Crystal  System  Method  Ge-Cl distance at the transition state (a bond that the reaction forms) [Å]  Ge-H distance at the transition state (a bond that the reaction forms) [Å]  Scissile Cl–H bond length in the transition structure [angstrom]  TS bond distance of the Ge–Ge bond cleaved in the reaction [angstrom]  TS imaginary frequency (lower bound) [1/cm]
H-Ge(110) surface with each top Ge atom singly terminated  etch step (*Ge)(*GeH)2Ge(OCH3) + HCl(g) → (*Ge)(*GeH)GeCl(OCH3) + *GeH2 (HCl breaking the Ge-Ge chain bond), in-plane cell area of 1.36 nm²  r2SCAN+rVV10  2.80  1.69  1.95  2.98  358